Calculated properties

1. cubic Ag2SbF6 (space group F-43m, no. 216), treated as non-magnetic: r2SCAN meta-GGA density 4.21 g/cm³, cohesive energy 3.39 eV/atom
2. zircon-type ZrSiO4: GGA-PBE density 4.53 g/cm³, energy above competing phases -14 meV/atom, cohesive energy 6.99 eV/atom; vs experiment: density 4.56 g/cm³ (tetragonal, 293 K)
3. rhombohedral Mn5FeO8 (space group R-3, no. 148): r2SCAN meta-GGA density 4.98 g/cm³, energy above competing phases 21 meV/atom, cohesive energy 5.10 eV/atom
4. rhombohedral Y2Os5B2 (space group R-3m, no. 166): GGA-PBE density 14.04 g/cm³, energy above competing phases 93 meV/atom, cohesive energy 7.25 eV/atom, states at Fermi level 0.96 per eV per atom
5. trigonal CuMgI3 (space group P-3m1, no. 164): r2SCAN+rVV10 density 5.02 g/cm³, energy above competing phases 6 meV/atom, cohesive energy 2.87 eV/atom
6. tetragonal Na2BiSb (space group P4/mmm, no. 123): r2SCAN+rVV10 density 5.90 g/cm³, energy above competing phases 12 meV/atom, cohesive energy 2.30 eV/atom, states at Fermi level 0.38 per eV per atom
7. tetragonal LiScPdSi2 (space group I-4m2, no. 119), treated as non-magnetic: r2SCAN meta-GGA density 4.61 g/cm³, cohesive energy 4.53 eV/atom, states at Fermi level 0.27 per eV per atom
8. trigonal Ge2Sb2Te5: rev-vdW-DF2 density 6.17 g/cm³, states at Fermi level 0.02 per eV per atom; vs experiment: density 6.35 g/cm³ (trigonal, single crystal, X-ray density)